Computed values

Hf-site Zr in a sheet of PtHfSe2Te2 (1 out of 6) was studied in r²SCAN, where its N(E) within ~0.4 eV of EF equals 0.174 states/eV per atom.
Ti2Ni (Fm-3m, No. 225) was studied in SCAN, where its N(E) within ~0.4 eV of EF equals 1.455 states/eV per atom.
Within PBE, Pt-site Ga (site 2 of 3) in Al7Pt3MoW (P312, No. 149) (dopant: Ga, 11.1%) is found to have a N(E) within ~0.4 eV of EF of 0.492 states/eV per atom.
Si5C3Ge2 (I-4m2, No. 119) was studied in PBEsol, where its N(E) within ~0.4 eV of EF equals 0.217 states/eV per atom.